r²SCAN-D4//ωB97X-D3(BJ) predicts that the reaction CoCl2(OH)(g) + e⁻ → CoCl2(g) + OH⁻(g) (remark: not checked against measurements) has an E_th (thermochemical, 0 K) of 0.89 eV.
ωB97X-D3(BJ) gives the reaction HfCl4(g) + Si2H6(g) → Hf(SiH3)Cl3(g) + SiH3Cl(g) a distance between the newly bonded Hf and Si atoms in the first product of 2.69 angstrom, a MBO of the newly formed Hf–Si bond in product 1 of 0.97, a partial atomic charge (Hirshfeld) on Hf in product 1 of 0.60 e, a Si-Cl bond length in the second product (bond formed by the reaction) of 2.05 angstrom, a Mayer bond order between the newly bonded Si and Cl atoms in the second product of 1.13 and a q(Si) (Hirshfeld, second product) of 0.34 e.
a mean-field microkinetic model on optB88-vdW//rev-vdW-DF2 (worse than guessing on published processes) predicts that thermal ALD of Rh on Rh(111) from Rh(EtCp)(CO)2, then O2, then H2 (doses: 10 Pa for 2 s then 100 Pa for 10 s then 100 Pa for 10 s, with 5 s purges) (remark: this model missed its lab check; the model has no sink for the precursor's carbon, so any that stays limits growth; self-limited growth; not yet steady) has a net Rh gain per ALD cycle at a substrate temperature of 100 °C of 0.16 atoms/nm².
r²SCAN + T-matrix and Boltzmann transport predicts that Sb on B's site in zinc-blende BP in F-43m (charge +1, 1 unpaired electron, no free-carrier scattering) (remark: this method missed its lab check on dopants that give free carriers; leaves out scattering by the defect's spin or reorientation) has a lattice heat conductivity for 1 × 10¹⁷ defects per cubic centimetre at 300 K of 467 W/m-K, a phonon thermal conductivity at 300 K and a defect density of 1 × 10¹⁸ cm⁻³ of 439 W/m-K, a lattice thermal conductivity (LTC) with 1 × 10^19 defects/cm^3 at T = 300 K of 328 W/m-K and a lattice thermal conductivity κ_L (300 K, 1e20 defects/cm³) of 131 W/m-K.